| formula | symmetry | system | theory | remark | result |
|---|---|---|---|---|---|
| SnCdCuAgSe4 | I-4, tetragonal | Ag on the Cd site, in the growth regime where the defect forms most readily | r²SCAN+rVV10 with HSE06 band edges | - | formation energy for E_F in the middle of the band gap 0.37 eV |
| MnGa2Se4 (manganese gallium selenide) | P-42m, tetragonal | (001) surface plane, outermost layer half a plane of Mn, subsurface 2 Se, from the bulk band edges | r²SCAN+rVV10 | - | conduction band minimum below the vacuum level 5.0 eV |
| ZnCr3S6O24 | R3, rhombohedral | - | r²SCAN | - | mean atomic volume 12 Å^3/atom |
| YBaKSi2O7 | P21/c, monoclinic | substitutional Al impurity at the Si site, Wyckoff 4e, x = 0.33, y = 0.73, z = 0.38 | HSE06 | - | ε(+/0) − E_v 0.65 eV; E_c − ε(+/0) 5.83 eV; ε(0/-) − E_v 0.91 eV; E_c − ε(0/-) 5.58 eV |
| ScSiSe3 | R-3, rhombohedral | Se vacancy | r²SCAN+rVV10 with HSE06 band edges | - | emission FWHM at 300 K for electron capture in charge state +1 0.46 eV |
| bismuth scandium telluride (BiScTe3) | R3m, rhombohedral | substitutional Sn impurity at the Bi site, in the growth regime where the defect forms most readily | r²SCAN+rVV10 with HSE06 band edges | - | formation energy for E_F in the middle of the band gap -0.46 eV |
| TlPt2Se3 | P-3m1 | S on Se's site, in the growth that favours it most | r²SCAN with HSE06 band edges | - | formation energy for E_F in the middle of the band gap 0.08 eV |
| InGaZnO4 | - | B migration by the interstitial mechanism, ordered crystalline, charge +3 | HSE06 | this method missed its lab check | migration barrier along [0 1 0] 1.30 eV |
| MnK2P2S6 | P21/c, monoclinic | (001) surface plane, outermost layer 2 S, subsurface P, from the bulk band edges | HSE06 | - | valence band maximum below the vacuum level 6.4 eV |
| tantalum niobium indium carbide (TaNbInC) | P-6m2, hexagonal | (10-11) surface plane, outermost layer C, subsurface In and Nb and, on the other side, outermost layer In, subsurface Ta | r²SCAN | - | avg. surface energy γ_s 2.08 J m⁻²; isotropic part of the mean tensile surface stress 1.4 N/m |
| europium aluminum germanide (EuAl2Ge2) | P-3m1, trigonal | (10-11) surface plane, outermost layer Al, subsurface Ge | r²SCAN | - | E_surf 0.7 J m⁻² |
| YScO3 (yttrium scandate) | Ibca, orthorhombic | substitutional Zr impurity at the Y site, Wyckoff 8e, x = 0, y = 0.25, z = 0.04 | HSE06 | - | emission linewidth at 300 K for hole capture by the 0 charge state 0.72 eV |
| Al2O3 | Pbcn | Cl on O's site, site 8d at 0.15 0.39 0.4, in the growth that favours it most | r²SCAN with HSE06 band edges | further charges may be stable | E_form at the VBM (q = +1) -0.68 eV; E_form at the VBM (q = -1) 14.58 eV |
| CaCuO2 | P4/mmm | (001) surface, ending in half a plane of Ca over CuO2 | r²SCAN | The ionisation energy lies outside the usual range, so it may be wrong | directionally averaged tensile surface stress -1.0 N/m |
| Na2TeBr6 | R-3, rhombohedral | - | r²SCAN+rVV10 | - | distance to the convex hull 0.0 meV/atom; energy of cohesion 2.54 eV/atom; crystallographic density D_x 3.94 g/cm^3; energy of formation including the spin-orbit interaction -1.017 eV/atom |
| RbZn4B3O9 | P2/c, monoclinic | (101) surface plane, outermost layer 2 O, subsurface Zn and B | r²SCAN | - | position of filled surface states above the valence band edge 0.22 eV; directionally averaged tensile surface stress -0.3 N/m |